{"compound": "La2Ir2In", "space_group": "Immm", "method": "r²SCAN", "absolute value of eQV_zz/h at the iridium nucleus [MHz]": 528, "position of the highest-frequency peak in the iridium NQR spectrum [MHz]": 291}